First-principles data

1. Hf3NiSb2Zr3 [P31m], neutral antisite Ni on the Hf sublattice, 27 atoms per supercell: r²SCAN DOS within ~0.4 eV of E_F 0.651 states/eV per atom
2. InNb3 [P4/mmm]: GGA-PBEsol DOS within ~0.2 eV of E_F 0.631 states/eV per atom